Within PET-OMat-S+D3(BJ) (machine-learned potential), Sb incorporated on the Zn sublattice (next to 2 Br and 2 Cl) in Zn$_2$Cl$_3$Br (Pmm2, #25) (1/8 substitution) is found to have a substitutional energy of 2.54 eV.